Computed values

SnHgAg2SeS3 in P1 by r2SCAN+rVV10 → magnetization M 0.00 μ_B/atom
tetragonal Nb$_2$S in No. 129 by r²SCAN → magnetization M 0.00 μ_B/atom
tetragonal Nb$_2$Pt in No. 136 by r²SCAN → magnetization M 0.00 μ_B/atom
triclinic As$_2$S$_3$ (diarsenic trisulfide) in No. 2 by HSE06+D3 → magnetization M 0.00 μ_B/atom